Computed values

ωB97X-D3(BJ) run on gas-phase reaction Si(CH3)3(OCH3) + HOSiH2OSiH2OH → Si(CH3)3(OSiH2OSiH2OH) + CH3OH, second reactant: a molecular model of a pair of neighbouring silanols; surface modeled: silica finished: H-O Mayer bond order (new bond in the second product) = 0.98
ωB97X-D3(BJ) run on gas-phase reaction Si(CH3)2(N(CH3)2)2 + HOSiH2OSiH2OH → Si(CH3)2(N(CH3)2)(OSiH2OSiH2OH) + HN(CH3)2, second reactant: a molecular model of a pair of neighbouring silanols; surface modeled: silica finished: H-O Mayer bond order (longer reacting bond in the second reactant) = 0.93